compound & symmetry & case & theory & remark & CBM effective mass [mₑ] \\
\hline
YGa3Al2N6 & C222 & - & TASK & - & 0.28 \\
tetragonal PTO & P4mm, tetragonal & +0.75% shear strain between [110] and [001] & TASK & doubtful: the result may have an error that comes from the set-up or the analysis & 1.10 \\
Sr3MgFe2O9 & P-3m1 & -1.5% biaxial strain in the (0001) plane & SOGGA11 & doubtful & 2.42 \\
Cs2TlCl5 & I4mm & +1.5% uniaxial strain along [110] & GGA-PBEsol & - & 0.62 \\